Task: estimate the r2SCAN result for an O vacancy holding one H (charge 0; as H on metal; the missing O was bonded to 2 Ga and 2 Zn; nearest metals Ga at 1.8 Å, Zn at 1.8 Å, Zn at 2.5 Å, Ga at 2.6 Å and Zn at 3.3 Å) in amorphous indium gallium zinc oxide with an atomic ratio of In:Ga:Zn = 1:1:4 (remark: not checked against measurements; a learned potential made the glass; it may ionize in a larger cell; this form is never the stable one in HSE06).
Answer: rms EPR linewidth ΔB_rms (whole pattern, In, Ga and H hyperfine structure) 58.1 mT, standard deviation σ of the entire In, Ga and H hyperfine pattern in ESR after removing the nucleus with the largest contribution 11.4 mT and spin participation number divided by the number of atoms in the cell (N ≈ 160) 0.050